First-principles data

HfPd2Zn in Fm-3m by r²SCAN -> bulk elastic modulus 165 GPa
Ni4O5 in P-3m1 by r²SCAN -> average volume per atom 10 A^3/atom
CoHf4P in Fdd2 by r²SCAN -> crystallographic density Dx 12.51 g/cm³, decomposition energy (negative if stable) 68 meV per atom, energy of cohesion 6.24 eV atom⁻¹, density of states at the Fermi level 0.96 per eV per atom
CaMgO2 in R-3m by DD-r2SCANH -> calculated VBM–CBM gap 7.7 eV